First-principles data

According to ωB97X-D3(BJ), the gas-phase reaction Zr(N(CH3)2)4 + C6H5OH → Zr(OC6H5)(N(CH3)2)3 + HN(CH3)2 (second reactant: a molecular model of a phenolic hydroxyl; surface modeled: an oxidised carbon mask, or a resist) has a distance between the Zr and N atoms of the reacting bond in the first reactant of 2.05 Å, a Mayer bond order in reactant 1 of the Zr–N bond involved in the reaction of 0.90, a net charge on the Zr atom in reactant 1 by Hirshfeld partitioning of 0.67 e, a separation between the H and O atoms of the second reactant's reacting bond of 0.96 Å and a second-reactant Mayer bond order for the H–O bond that undergoes reaction of 0.96.